orthorhombic Ti₃Cu₄Si₄ [Immm, orthorhombic]; PET-OMAD-S (machine-learned potential); energy of formation -0.51 eV/atom
monoclinic Sc₅GeSe₅ [C2/m, monoclinic]; PET-OMAD-S (machine-learned potential); energy of formation -1.61 eV/atom
orthorhombic AgInSbS₄ [Imma, orthorhombic]; r2SCAN; energy of formation -0.42 eV/atom
orthorhombic Ca₃VN₃ [Cmcm, orthorhombic]; r2SCAN+D3(BJ); energy of formation -1.32 eV/atom
monoclinic Mg₃S₂Se [Cm, monoclinic]; PET-MAD-S 1.6 (machine-learned potential); energy of formation -1.60 eV/atom
CuAl2-type Ta₂Ni; PBEsol; energy of formation -0.25 eV/atom
NbWS3Se [Pm]; optB88-vdW; energy of formation -1.07 eV/atom
hexagonal TaMo₃Se₈ [P-6m2, hexagonal]; r2SCAN+D3(BJ); energy of formation -0.78 eV/atom
Hf2SeTe3 [P-3m1]; r2SCAN (remark: doubtful: it includes the strain energy of another functional's geometry); energy of formation -1.12 eV/atom
Rb3K5Pd4S4Se4 [P1]; r2SCAN; energy of formation -1.06 eV/atom
monoclinic Sc₂FeSi₂ [C2/m, monoclinic]; r2SCAN; energy of formation -0.71 eV/atom
monoclinic ordered YSc₃Al₀.₅Ga₀.₅N₅ [C2, monoclinic]; SevenNet-l3i5 (machine-learned potential); energy of formation -1.55 eV/atom